Calculated properties

According to DFT (PBEsol), Sn3SiC4 in #38 (chemically ordered, Imm2) (remark: doubtful: it includes the strain energy of another functional's geometry) has a ΔE vs. P-43m order of 33.23 meV/atom. According to PET-MAD-S 1.6 (machine-learned potential), ZnCd3S4 in #38 (chemically ordered, Ima2) has a ΔE vs. P-43m order of 11.05 meV/atom. At the DFT (PBE) level, GaB3P4 in #38 (chemically ordered, Ima2) (remark: doubtful: it includes the strain energy of another functional's geometry) shows a ΔE vs. P-43m order of 8.847 meV/atom.